{"formula": "clean (010) surface of β-Ga₂O₃", "case": "surface Ga atom (bonded to 3 O, and to O of the adsorbate; 0.1 Å below the adsorbate-free surface's top heavy atom) beside intact adsorbed iPrOH, coverage = 0.73/nm2", "xc": "r2SCAN ΔSCF on r2SCAN+rVV10 geometries", "remark": "its lab check passed, but had no case like this; the surface is metastable, as it has a lower form", "core-level Ga 2p3/2 binding-energy shift (relative to the substrate's own line) [eV]": -0.17, "initial-state part of the Ga 2p3/2 shift (relative to the substrate's own line) [eV]": -0.22, "final-state (screening) part of the Ga 2p3/2 shift (relative to the substrate's own line) [eV]": 0.05}